First-principles data

tantalum(V) nitride (Ta3N5) in Cmcm, C at the N position, at the 4c position, 4 × Ta at ⟨d⟩ = 2.14 Å; DD-RSH-CAM; d_min(C–N), q = +5 1.34 Å; distance of the C atom from the lattice site, charge +5 2.22 Å